* monoclinic HfO2 in P2_1/c, Se at the O position, 3-fold Hf-coordinated O site, mean distance 2.08 Å, total magnetic moment 0 μB for q = +6 and 1 μB for q = +5, metastable configuration for q = +5: DD-r2SCAN (remark: it has rearranged away from the named sites; one charge is never the lowest (negative U); an unsure charge correction; the host also self-traps holes; such barriers missed their lab check, and real ones can be far lower) classical barrier for hole capture at charge state +5 (configuration-coordinate diagram) 0.00 eV, Marcus barrier for hole capture in charge state +5 0.01 eV
* Hdmap adsorbed on Al/Ni-terminated NiAl(110), Hdmap: 1-dimethylamino-2-propanol: optB88-vdW//rev-vdW-DF2 (remark: the same calculation in rev-vdW-DF2 missed its lab check) Ead (negative = bound) -1.22 eV, formation energy w.r.t. CH4(g) + H2O(g) + NH3(g) + H2(g) 3.27 eV
* isolated system of one neutral fluorine atom and one neutral lanthanum atom, state: lowest found, energy reference: free atoms: scalar-relativistic Hartree-Fock (remark: not checked against measurements; the basis may hold a barely bound electron too tightly) interaction energy at a separation of 0.35 Å 2555.5 eV
* bixbyite In2O3, Al-C pair (Al_In–C_O), charge +4, C1 symmetry, local vibrational mode: the 2nd highest of 7 found about its light atoms, mainly a stretch of O-C: r2SCAN (remark: its lab check passed, but had no case like this; further local modes may be missing) change in harmonic wavenumber when the defect's carbon-12 atom is replaced by carbon-13 -35.7 cm⁻¹, Δω_harm (¹⁶O → ¹⁸O at an O site 1.28 Å from the defect C) -25.6 cm⁻¹